Compound, Symmetry, Theory, Remark, −ΔE_rxn with solid Ni [eV per Ni atom]
Ga4SiO8, C2/m, DFT (r2SCAN), the crystal is unstable, 0.06